formula; space group; functional; result
iron dioxide (FeO₂); P4₂/mnm; DFT (r2SCAN); "calculated density 4.89 g/cm^3; decomposition energy ΔEd (compound minus competing phases) 11 meV atom⁻¹"
Co₄Pd; I4/m; r2SCAN+rVV10; "shear modulus 71 GPa; Young's modulus 190 GPa"